H at the coincidence boundary between Ru (0001) and TiN (001), most stable site, solute coverage 1 atom per 1.01 nm², 16:11 coincidence cell, 4.3° rotation, TiN strained 3.1% and -0.2% by r2SCAN (remark: an idealized interface, with no sites tried inside the TiN) => shortest H–Ru interatomic distance involving the solute 1.89 Å, q_Bader of the H solute -0.21 e, hydrogen solute atomic volume from Voronoi analysis 7.7 Å³